Computed values

Be3Cd5S7Te (Cm) (uniaxially strained by -3% along [010], zero transverse strain) was studied in PBEsol, where its average electron effective mass equals 0.20 m_e.
Within LDA, MgZrO3 (P4mm) is found to have an average electron effective mass of 0.41 m_e.
Within PBEsol, Na3TaF8 (C2/c) (+1% biaxial strain in the (100) plane) (remark: doubtful) is found to have an average electron effective mass of 6.69 m_e.
K2SI3Br3 (Fmm2) (+1.6% biaxial strain in the (001) plane) was studied in r2SCAN, where its average electron effective mass equals 0.28 m_e.